With DFT (PBEsol), we obtain for Ti2TaGe2 (space group P4/mbm) an elastic constant C33 of 228.9 GPa, an elastic constant C44 of 115.0 GPa, a VRH Poisson's ratio of 0.243, a polycrystalline longitudinal sound velocity of 5.823 km/s, an isotropic aggregate VS of 3.394 km/s and a Debye temperature derived from elastic moduli of 447.8 K.